Relaxed structures from a DFT study of Fe on Ga's site next to interstitial H in Ga2O3 (C2/m)

They can include metastable forms and reference structures, such as a clean host or a free molecule. Learned potentials proposed many of the starting structures, and made any amorphous part.

A periodic cell (FeGa67HO102, net moment 4 μB), relaxed in DD-r2SCAN (26.5% exact exchange):
171
Lattice="-3.3153 -4.5262 -11.2031 -1.3831 -12.0698 5.6015 -10.7797 6.0349 -5.6015" pbc="T T T"
Ga -13.411 1.506 -15.155
O -12.944 -4.527 -13.392
O -12.941 -1.503 -13.392
O -12.941 1.512 -13.396
Ga -10.091 -3.025 -12.854
Ga -10.099 -0.009 -12.859
O -9.099 -4.53 -12.573
O -9.111 -1.515 -12.564
Ga -13.265 -6.043 -12.247
Ga -13.271 -3.012 -12.239
Ga -13.286 0.007 -12.24
O -11.414 -6.039 -11.566
O -5.335 -4.529 -11.562
O -11.418 -3.015 -11.562
O -11.417 0.002 -11.56
O -13.457 -7.55 -10.854
O -7.372 -6.043 -10.854
O -13.455 -4.526 -10.85
O -7.378 -3.024 -10.839
O -13.457 -1.501 -10.841
Ga -11.628 -10.581 -10.179
Ga -11.609 -7.537 -10.162
Ga -5.508 -6.034 -10.155
Ga -11.589 -4.519 -10.164
Ga -5.497 -3.017 -10.163
Ga -11.591 -1.504 -10.158
Ga -11.591 1.511 -10.161
O -9.701 -4.514 -9.866
O -9.708 -7.516 -9.819
O -3.61 -6.042 -9.84
O -9.7 -1.51 -9.837
O -9.697 1.503 -9.849
Ga -8.811 -9.061 -9.729
Ga -8.69 -6.005 -9.547
Ga -8.711 -3.017 -9.546
Ga -8.722 -0.005 -9.538
O -11.945 -12.086 -9.017
O -11.948 -9.067 -9.036
O -5.841 -7.556 -9.001
O -11.955 -6.024 -9.025
O -5.82 -4.519 -9.02
O -11.94 -3.012 -9.011
O -5.832 -1.511 -9.007
O -11.933 0.004 -9.005
O -11.92 3.025 -9.016
H -7.24 -9.612 -8.241
O -8.119 -9.276 -7.987
O -8.277 -12.095 -7.772
O -8.174 -5.91 -7.84
O -8.257 -2.988 -7.788
O -8.258 0.004 -7.784
Ga -11.515 -9.06 -7.268
Ga -11.483 -6.04 -7.263
Ga -5.4 -4.517 -7.252
Ga -11.471 3.016 -7.255
Ga -5.397 -13.589 -7.246
Ga -5.312 -10.58 -7.197
Ga -5.368 -7.531 -7.233
Ga -11.485 -3.018 -7.247
Ga -5.388 -1.504 -7.243
Ga -11.483 -0.001 -7.242
O -4.377 -12.101 -6.963
O -10.492 -10.559 -7.002
O -4.377 -9.045 -6.957
O -10.536 -7.565 -7.033
O -4.396 -6.018 -6.971
O -10.503 -4.526 -6.973
O -4.401 -3.012 -6.967
O -10.504 -1.507 -6.953
O -10.496 1.505 -6.959
O -10.491 4.524 -6.969
Ga -8.598 -13.609 -6.629
Fe -8.599 -7.516 -6.636
Ga -8.591 -4.517 -6.643
Ga -2.515 -3.016 -6.637
Ga -8.6 -1.503 -6.63
Ga -8.595 1.511 -6.641
Ga -8.635 -10.643 -6.55
O -6.718 -13.584 -5.953
O -6.702 -10.587 -5.975
O -12.811 -9.061 -5.954
O -12.802 -6.029 -5.956
O -6.714 -1.495 -5.956
O -6.717 1.509 -5.963
O -6.662 -7.569 -5.929
O -6.699 -4.493 -5.949
O -8.764 3.01 -5.25
O -8.764 -12.108 -5.219
O -8.746 -9.187 -5.244
O -8.744 -5.91 -5.205
O -2.68 -4.527 -5.243
O -8.766 -2.981 -5.242
O -2.671 -1.505 -5.246
O -8.759 0.004 -5.242
Ga -6.883 -9.054 -4.575
Ga -12.952 -7.538 -4.569
Ga -6.898 -6.032 -4.573
Ga -6.883 -3.014 -4.57
Ga -6.881 -0.004 -4.564
Ga -6.892 3.007 -4.571
Ga -6.868 -12.078 -4.548
O -11.046 -7.539 -4.262
O -4.984 -15.085 -4.243
O -4.973 -12.071 -4.241
O -4.982 -9.062 -4.224
O -4.996 -6.037 -4.227
O -11.089 -4.51 -4.229
O -4.984 -3.01 -4.231
O -11.096 -1.491 -4.214
O -4.986 -0.001 -4.237
O -11.066 1.508 -4.228
Ga -3.996 -13.582 -3.951
Ga -10.076 -9.061 -3.973
Ga -4.01 -7.545 -3.952
Ga -10.08 -6.013 -3.961
Ga -4.014 -4.528 -3.959
Ga -10.095 -3.006 -3.96
Ga -3.996 -1.506 -3.957
Ga -10.077 0.001 -3.95
Ga -10.079 3.019 -3.95
Ga -3.989 -10.563 -3.942
O -7.201 -10.57 -3.41
O -7.251 -7.549 -3.415
O -7.21 -4.513 -3.413
O -7.221 -1.508 -3.409
O -7.231 1.502 -3.413
O -3.54 -13.58 -2.19
O -3.546 -10.559 -2.179
O -9.647 -9.059 -2.202
O -3.553 -7.541 -2.183
O -9.641 -6.033 -2.192
O -3.543 -4.528 -2.198
O -9.624 -3.022 -2.2
O -3.542 -1.51 -2.195
O -3.548 1.497 -2.187
Ga -6.785 -7.541 -1.657
Ga -6.784 -4.524 -1.662
Ga -6.765 -10.558 -1.646
Ga -6.767 -1.514 -1.649
O -5.781 -12.067 -1.359
O -5.79 -9.043 -1.355
O -5.796 -6.032 -1.362
O -11.873 -4.531 -1.367
O -5.787 -3.024 -1.343
Ga -9.981 -7.549 -1.058
Ga -3.886 -3.015 -1.056
Ga -3.888 -12.072 -1.034
Ga -3.897 -9.05 -1.031
Ga -3.898 -6.034 -1.05
Ga -9.978 -4.527 -1.049
Ga -3.89 -0.01 -1.035
O -8.118 -7.555 -0.37
O -8.101 -4.526 -0.362
O -2.018 -3.024 -0.357
O -2.032 -9.037 -0.349
O -2.026 -6.027 -0.331
O -10.159 -6.044 0.348
O -4.065 -4.527 0.334
O -4.062 -10.553 0.364
O -4.069 -7.522 0.382
Ga -2.193 -10.553 1.041
Ga -2.164 -4.509 1.022
Ga -2.207 -7.531 1.055
O -6.422 -6.069 1.328
O -6.382 -9.061 1.368
Ga -5.389 -10.564 1.653
Ga -5.407 -7.553 1.667
O -2.526 -12.069 2.187
O -2.547 -9.038 2.199
O -2.563 -5.984 2.251
Ga -2.079 -12.073 3.95

A periodic cell (FeGa67HO102, charge +2, net moment 4 μB), relaxed in r2SCAN:
171
Lattice="-3.3555 -4.5596 -11.2827 -1.3864 -12.1589 5.6413 -10.8701 6.0794 -5.6413" pbc="T T T"
Ga -13.518 -1.515 -15.257
Ga -13.525 1.523 -15.256
O -13.042 -4.561 -13.488
O -13.046 -1.513 -13.486
O -13.033 1.536 -13.487
Ga -10.173 -3.045 -12.95
Ga -10.17 -0.014 -12.952
O -9.177 -1.524 -12.659
O -9.191 -4.569 -12.647
Ga -13.417 -6.073 -12.335
Ga -13.385 -3.04 -12.333
Ga -13.382 0.008 -12.329
O -11.518 -6.086 -11.641
O -5.4 -4.566 -11.633
O -11.501 -3.044 -11.637
O -11.498 0.011 -11.64
O -13.596 -7.6 -10.927
O -7.451 -6.094 -10.922
O -13.564 -4.563 -10.929
O -7.448 -3.042 -10.93
O -13.549 -1.516 -10.928
Ga -11.683 -10.648 -10.259
Ga -11.714 -7.598 -10.28
Ga -11.681 -4.55 -10.256
Ga -5.555 -6.083 -10.234
Ga -5.571 -3.047 -10.229
Ga -11.672 -1.519 -10.232
Ga -11.681 1.518 -10.23
O -9.818 -7.601 -9.864
O -3.646 -6.076 -9.909
O -9.769 -4.573 -9.87
O -9.764 -1.524 -9.903
O -9.75 1.533 -9.926
Ga -8.798 -9.102 -9.668
Ga -8.8 -6.1 -9.666
Ga -8.773 -3.044 -9.621
Ga -8.783 -0.004 -9.61
O -12.031 -12.151 -9.08
O -12.054 -9.114 -9.11
O -5.919 -7.597 -9.062
O -12.056 -6.085 -9.106
O -5.949 -4.575 -9.07
O -12.029 -3.044 -9.077
O -5.935 -1.52 -9.08
O -12.018 0.004 -9.075
O -12.013 3.042 -9.068
O -8.318 -12.137 -7.846
O -8.391 -8.998 -7.818
O -8.394 -6.202 -7.816
O -8.324 -3.064 -7.839
O -8.306 0.003 -7.844
Ga -11.697 -9.198 -7.35
Ga -5.448 -13.674 -7.3
Ga -5.436 -10.633 -7.307
Ga -5.366 -7.595 -7.316
Ga -11.704 -6.001 -7.346
Ga -5.447 -4.563 -7.306
Ga -11.571 -3.025 -7.302
Ga -5.467 -1.52 -7.307
Ga -11.569 0.004 -7.295
Ga -11.567 3.039 -7.286
O -10.567 4.563 -7.051
O -4.458 -12.153 -7.012
O -10.581 -10.619 -7.032
O -4.423 -9.129 -7.012
O -4.422 -6.059 -7.015
O -10.591 -4.578 -7.026
O -4.473 -3.039 -7.014
O -10.572 -1.517 -7.01
O -10.569 1.522 -7.018
O -10.749 -7.598 -6.865
Ga -8.659 -13.687 -6.698
Ga -8.686 -10.668 -6.663
Fe -8.584 -7.6 -6.665
Ga -8.697 -4.532 -6.658
Ga -2.573 -3.041 -6.681
Ga -8.669 -1.514 -6.69
Ga -8.668 1.519 -6.677
O -6.788 -13.665 -5.998
O -6.802 -10.588 -6.019
O -12.933 -9.117 -5.984
O -6.698 -7.598 -5.986
O -12.941 -6.08 -5.98
O -6.81 -4.611 -6.017
O -6.795 -1.539 -5.996
O -6.786 1.526 -6.002
H -10.915 -7.599 -5.831
O -8.838 -12.131 -5.284
O -8.841 -9.026 -5.337
O -8.846 -6.169 -5.334
O -2.698 -4.554 -5.279
O -8.849 -3.068 -5.277
O -2.744 -1.522 -5.272
O -8.836 -0.003 -5.282
O -8.832 3.047 -5.286
Ga -6.949 -12.163 -4.588
Ga -6.875 -9.117 -4.589
Ga -13.158 -7.597 -4.563
Ga -6.881 -6.087 -4.589
Ga -6.959 -3.043 -4.59
Ga -6.959 0.002 -4.59
Ga -6.941 3.039 -4.592
O -11.131 -7.598 -4.41
O -5.051 -15.203 -4.256
O -5.045 -12.151 -4.264
O -4.995 -9.124 -4.257
O -5 -6.087 -4.255
O -11.151 -4.568 -4.283
O -5.055 -3.062 -4.263
O -11.171 -1.51 -4.259
O -5.054 0.003 -4.268
O -11.161 1.527 -4.259
Ga -4.06 -13.679 -3.972
Ga -4.015 -10.652 -3.973
Ga -10.15 -9.127 -3.951
Ga -3.998 -7.604 -3.973
Ga -10.159 -6.063 -3.953
Ga -4.023 -4.558 -3.972
Ga -10.188 -3.029 -3.966
Ga -4.089 -1.526 -3.971
Ga -10.169 0.006 -3.974
O -7.321 -10.617 -3.457
O -7.286 -7.602 -3.451
O -7.32 -4.586 -3.454
O -7.305 -1.529 -3.437
O -7.3 1.524 -3.435
O -3.582 -13.677 -2.196
O -3.55 -10.655 -2.199
O -9.692 -9.104 -2.202
O -3.552 -7.605 -2.198
O -9.701 -6.089 -2.204
O -3.561 -4.56 -2.199
O -9.708 -3.042 -2.201
O -3.58 -1.524 -2.209
O -3.568 1.517 -2.213
Ga -6.848 -10.63 -1.673
Ga -6.821 -7.601 -1.668
Ga -6.835 -4.567 -1.678
Ga -6.832 -1.526 -1.669
O -5.863 -12.155 -1.39
O -5.833 -9.124 -1.392
O -5.834 -6.078 -1.374
O -11.972 -4.557 -1.376
O -5.844 -3.05 -1.364
Ga -3.919 -6.086 -1.052
Ga -3.923 -3.043 -1.056
Ga -3.925 0 -1.056
Ga -3.968 -12.156 -1.038
Ga -3.922 -9.125 -1.048
Ga -10.056 -7.598 -1.021
Ga -10.07 -4.556 -1.042
O -2.032 -9.127 -0.353
O -8.156 -7.591 -0.36
O -8.169 -4.563 -0.367
O -2.035 -6.073 -0.349
O -2.036 -3.036 -0.35
O -4.104 -10.64 0.359
O -4.091 -7.597 0.355
O -10.226 -6.079 0.353
O -4.091 -4.548 0.362
Ga -2.196 -4.555 1.049
Ga -2.214 -10.63 1.053
Ga -2.209 -7.59 1.052
O -6.42 -9.112 1.375
O -6.414 -6.067 1.406
Ga -5.441 -10.639 1.659
Ga -5.421 -7.599 1.657
O -2.537 -12.158 2.213
O -2.554 -9.115 2.207
O -2.586 -6.063 2.214
Ga -2.092 -12.157 3.996

A periodic cell (FeGa67HO102, charge +1, net moment 5 μB), relaxed in r2SCAN:
171
Lattice="-3.3555 -4.5596 -11.2827 -1.3864 -12.1589 5.6413 -10.8701 6.0794 -5.6413" pbc="T T T"
Ga -13.524 1.522 -15.254
O -13.047 -4.562 -13.489
O -13.053 -1.514 -13.486
O -13.032 1.534 -13.485
Ga -10.181 -3.049 -12.949
Ga -10.181 -0.022 -12.949
O -9.189 -4.568 -12.661
O -9.187 -1.532 -12.657
Ga -13.414 -6.077 -12.335
Ga -13.395 -3.04 -12.333
Ga -13.391 0.007 -12.326
O -11.517 -6.085 -11.645
O -5.392 -4.563 -11.637
O -11.517 -3.04 -11.643
O -11.512 0.004 -11.638
O -13.581 -7.601 -10.926
O -7.446 -6.084 -10.931
O -13.57 -4.564 -10.925
O -7.448 -3.045 -10.925
O -13.569 -1.516 -10.925
Ga -11.684 -10.653 -10.256
Ga -11.688 -7.6 -10.277
Ga -11.687 -4.547 -10.255
Ga -5.557 -6.079 -10.232
Ga -5.561 -3.041 -10.232
Ga -11.687 -1.517 -10.231
Ga -11.683 1.517 -10.227
O -9.794 -7.601 -9.854
O -3.643 -6.077 -9.912
O -9.785 -4.553 -9.915
O -9.779 -1.521 -9.907
O -9.769 1.523 -9.909
Ga -8.792 -9.131 -9.656
Ga -8.794 -6.07 -9.658
Ga -8.783 -3.039 -9.62
Ga -8.785 -0.006 -9.617
O -12.039 -12.159 -9.079
O -12.04 -9.113 -9.103
O -5.912 -7.596 -9.066
O -12.042 -6.088 -9.101
O -5.917 -4.563 -9.076
O -12.042 -3.04 -9.078
O -5.92 -1.521 -9.079
O -12.037 0.004 -9.074
O -12.01 3.048 -9.071
O -8.348 -9.139 -7.869
O -8.351 -6.062 -7.87
O -8.325 -12.161 -7.843
O -8.328 -3.041 -7.844
O -8.314 0.004 -7.846
Ga -5.446 -13.675 -7.3
Ga -5.441 -10.639 -7.303
Ga -11.668 -9.196 -7.343
Ga -5.376 -7.595 -7.311
Ga -11.671 -6.005 -7.342
Ga -5.447 -4.556 -7.305
Ga -11.576 -3.02 -7.305
Ga -5.457 -1.518 -7.306
Ga -11.574 0.007 -7.299
Ga -11.567 3.041 -7.288
O -4.451 -12.157 -7.015
O -10.593 -10.639 -7.023
O -4.429 -9.13 -7.015
O -4.426 -6.059 -7.02
O -10.598 -4.56 -7.022
O -4.459 -3.035 -7.016
O -10.579 -1.511 -7.014
O -10.576 1.523 -7.014
O -10.567 4.563 -7.047
O -10.7 -7.6 -6.863
Ga -8.664 -13.687 -6.688
Ga -8.677 -10.656 -6.673
Fe -8.54 -7.6 -6.746
Ga -8.683 -4.545 -6.675
Ga -2.562 -3.038 -6.681
Ga -8.671 -1.515 -6.69
Ga -8.67 1.516 -6.679
O -6.78 -13.678 -5.996
O -6.779 -10.633 -6.003
O -12.921 -9.115 -5.987
O -6.711 -7.598 -5.995
O -12.925 -6.081 -5.986
O -6.785 -4.568 -6.005
O -6.786 -1.523 -5.999
O -6.783 1.523 -5.999
H -10.859 -7.599 -5.819
O -8.838 -12.159 -5.283
O -8.822 -9.133 -5.284
O -8.825 -6.066 -5.284
O -2.701 -4.551 -5.278
O -8.843 -3.041 -5.284
O -2.725 -1.519 -5.272
O -8.838 0.001 -5.283
O -8.834 3.044 -5.283
Ga -6.944 -12.163 -4.592
Ga -6.927 -9.131 -4.586
Ga -13.13 -7.597 -4.57
Ga -6.931 -6.073 -4.587
Ga -6.953 -3.04 -4.598
Ga -6.954 0 -4.593
Ga -6.943 3.035 -4.593
O -11.103 -7.598 -4.417
O -5.036 -15.199 -4.258
O -5.034 -12.159 -4.26
O -5.024 -9.125 -4.258
O -5.027 -6.081 -4.262
O -11.161 -4.558 -4.267
O -5.045 -3.048 -4.264
O -11.169 -1.512 -4.263
O -5.046 0.003 -4.267
O -11.163 1.526 -4.261
Ga -4.043 -13.679 -3.972
Ga -4.032 -10.644 -3.975
Ga -10.129 -9.149 -3.959
Ga -4.032 -7.602 -3.977
Ga -10.132 -6.045 -3.959
Ga -4.039 -4.56 -3.977
Ga -10.178 -3.029 -3.976
Ga -4.071 -1.521 -3.973
Ga -10.172 0.005 -3.976
Ga -10.165 3.043 -3.975
O -7.302 -10.642 -3.434
O -7.297 -7.601 -3.444
O -7.304 -4.56 -3.437
O -7.301 -1.524 -3.44
O -7.304 1.519 -3.436
O -3.568 -13.677 -2.196
O -3.555 -10.648 -2.2
O -9.705 -9.111 -2.197
O -3.565 -7.602 -2.204
O -9.707 -6.086 -2.196
O -3.565 -4.557 -2.207
O -9.705 -3.041 -2.205
O -3.57 -1.522 -2.21
O -3.566 1.514 -2.207
Ga -6.835 -10.637 -1.66
Ga -6.823 -7.601 -1.668
Ga -6.825 -4.561 -1.669
Ga -6.829 -1.524 -1.671
O -5.847 -12.16 -1.375
O -5.833 -9.122 -1.38
O -5.832 -6.079 -1.38
O -11.967 -4.556 -1.372
O -5.838 -3.041 -1.356
Ga -3.921 -6.081 -1.052
Ga -3.921 -3.04 -1.053
Ga -3.923 -0.001 -1.05
Ga -3.951 -12.156 -1.039
Ga -3.924 -9.12 -1.046
Ga -10.055 -7.6 -1.027
Ga -10.063 -4.554 -1.042
O -2.037 -9.12 -0.354
O -8.162 -7.6 -0.363
O -2.038 -6.075 -0.354
O -8.163 -4.561 -0.365
O -2.035 -3.036 -0.352
O -4.095 -10.642 0.363
O -4.092 -7.598 0.359
O -10.221 -6.079 0.359
O -4.09 -4.554 0.352
Ga -2.207 -10.628 1.055
Ga -2.208 -7.593 1.052
Ga -2.202 -4.557 1.051
O -6.422 -9.12 1.375
O -6.427 -6.088 1.367
Ga -5.434 -10.64 1.665
Ga -5.426 -7.604 1.664
O -2.529 -12.161 2.21
O -2.558 -9.116 2.209
O -2.563 -6.072 2.209
Ga -2.086 -12.155 3.993

A periodic cell (FeGa67HO102, net moment 4 μB), relaxed in r2SCAN:
171
Lattice="-3.3555 -4.5596 -11.2827 -1.3864 -12.1589 5.6413 -10.8701 6.0794 -5.6413" pbc="T T T"
Ga -13.533 1.517 -15.26
O -13.053 -4.56 -13.486
O -13.049 -1.514 -13.487
O -13.049 1.523 -13.491
Ga -10.194 -0.008 -12.953
Ga -10.186 -3.047 -12.948
O -9.186 -4.563 -12.664
O -9.199 -1.526 -12.655
Ga -13.384 -6.087 -12.335
Ga -13.39 -3.034 -12.326
Ga -13.406 0.007 -12.328
O -11.516 -6.083 -11.645
O -5.39 -4.563 -11.642
O -11.52 -3.038 -11.642
O -11.52 0.002 -11.639
O -13.576 -7.606 -10.932
O -7.444 -6.088 -10.931
O -13.574 -4.56 -10.928
O -7.449 -3.047 -10.918
O -13.576 -1.512 -10.92
Ga -11.73 -10.658 -10.25
Ga -11.71 -7.593 -10.234
Ga -5.562 -6.078 -10.227
Ga -11.69 -4.554 -10.234
Ga -5.552 -3.039 -10.234
Ga -11.694 -1.516 -10.228
Ga -11.692 1.522 -10.232
O -9.796 -7.571 -9.886
O -3.65 -6.086 -9.909
O -9.787 -4.55 -9.932
O -9.788 -1.522 -9.905
O -9.784 1.515 -9.918
Ga -8.89 -9.127 -9.793
Ga -8.767 -6.051 -9.607
Ga -8.791 -3.039 -9.612
Ga -8.802 -0.005 -9.604
O -12.057 -12.175 -9.082
O -12.057 -9.132 -9.098
O -5.906 -7.61 -9.067
O -12.064 -6.071 -9.087
O -5.887 -4.553 -9.083
O -12.053 -3.034 -9.076
O -5.898 -1.522 -9.071
O -12.045 0.004 -9.069
O -12.033 3.047 -9.081
H -7.302 -9.698 -8.305
O -8.186 -9.346 -8.041
O -8.245 -5.963 -7.886
O -8.342 -12.185 -7.828
O -8.321 -3.01 -7.843
O -8.323 0.004 -7.84
Ga -5.449 -13.689 -7.3
Ga -11.608 -9.124 -7.319
Ga -5.424 -7.587 -7.288
Ga -11.576 -6.087 -7.315
Ga -5.45 -4.55 -7.304
Ga -11.583 -3.041 -7.301
Ga -5.438 -1.515 -7.297
Ga -11.58 -0.001 -7.295
Ga -11.568 3.038 -7.31
Ga -5.361 -10.657 -7.248
O -10.582 -10.637 -7.054
O -10.609 -7.621 -7.08
O -4.42 -12.19 -7.014
O -4.421 -9.11 -7.007
O -4.441 -6.064 -7.022
O -10.593 -4.559 -7.024
O -4.444 -3.034 -7.018
O -10.594 -1.519 -7.004
O -10.586 1.516 -7.011
O -10.581 4.557 -7.021
Ga -8.674 -13.71 -6.678
Fe -8.673 -7.568 -6.683
Ga -8.668 -4.549 -6.691
Ga -2.542 -3.038 -6.686
Ga -8.675 -1.514 -6.679
Ga -8.67 1.523 -6.69
Ga -8.711 -10.72 -6.6
O -6.777 -13.684 -5.993
O -6.761 -10.665 -6.013
O -12.915 -9.126 -5.995
O -6.732 -7.625 -5.975
O -12.905 -6.076 -5.997
O -6.758 -4.528 -5.989
O -6.773 -1.507 -5.996
O -6.777 1.52 -6.003
O -8.839 -12.198 -5.258
O -8.822 -9.248 -5.29
O -2.708 -4.56 -5.283
O -8.841 -3.004 -5.282
O -2.699 -1.516 -5.285
O -8.834 0.004 -5.282
O -8.839 3.033 -5.291
O -8.819 -5.96 -5.25
Ga -6.928 -12.167 -4.579
Ga -6.944 -9.122 -4.608
Ga -13.057 -7.594 -4.6
Ga -6.959 -6.076 -4.605
Ga -6.942 -3.036 -4.6
Ga -6.94 -0.004 -4.596
Ga -6.951 3.029 -4.603
O -5.028 -15.196 -4.27
O -5.017 -12.16 -4.268
O -5.028 -9.128 -4.253
O -11.137 -7.595 -4.29
O -5.042 -6.082 -4.257
O -11.179 -4.544 -4.257
O -5.028 -3.033 -4.259
O -5.03 -0.001 -4.265
O -11.156 1.52 -4.256
O -11.187 -1.502 -4.241
Ga -4.032 -13.682 -3.976
Ga -4.026 -10.64 -3.968
Ga -10.157 -9.128 -4.002
Ga -4.047 -7.601 -3.978
Ga -10.161 -6.059 -3.989
Ga -4.05 -4.562 -3.985
Ga -10.179 -3.028 -3.985
Ga -4.032 -1.518 -3.983
Ga -10.16 0.002 -3.976
Ga -10.161 3.042 -3.976
O -7.272 -10.647 -3.434
O -7.322 -7.605 -3.443
O -7.281 -4.546 -3.438
O -7.291 -1.519 -3.433
O -7.301 1.514 -3.438
O -3.562 -13.68 -2.205
O -3.568 -10.636 -2.194
O -9.715 -9.126 -2.218
O -3.574 -7.597 -2.198
O -9.709 -6.078 -2.208
O -3.564 -4.562 -2.214
O -9.692 -3.044 -2.215
O -3.564 -1.521 -2.209
O -3.569 1.508 -2.202
Ga -6.819 -10.636 -1.66
Ga -6.84 -7.597 -1.673
Ga -6.838 -4.557 -1.676
Ga -6.821 -1.524 -1.663
O -5.827 -12.156 -1.371
O -5.836 -9.109 -1.368
O -5.843 -6.077 -1.376
O -11.967 -4.564 -1.378
O -5.834 -3.046 -1.355
Ga -10.06 -7.605 -1.067
Ga -3.93 -6.078 -1.058
Ga -10.056 -4.56 -1.058
Ga -3.918 -3.038 -1.065
Ga -3.918 -12.16 -1.043
Ga -3.929 -9.117 -1.04
Ga -3.923 -0.01 -1.042
O -8.18 -7.61 -0.371
O -8.164 -4.559 -0.362
O -2.033 -3.046 -0.358
O -2.048 -9.104 -0.348
O -2.042 -6.071 -0.331
O -10.236 -6.087 0.349
O -4.096 -4.56 0.334
O -4.093 -10.631 0.364
O -4.101 -7.578 0.382
Ga -2.207 -10.631 1.049
Ga -2.178 -4.541 1.03
Ga -2.223 -7.587 1.063
O -6.47 -6.114 1.339
O -6.429 -9.128 1.379
Ga -5.428 -10.642 1.667
Ga -5.447 -7.609 1.681
O -2.552 -12.158 2.202
O -2.573 -9.105 2.214
O -2.588 -6.026 2.268
Ga -2.09 -12.162 3.976
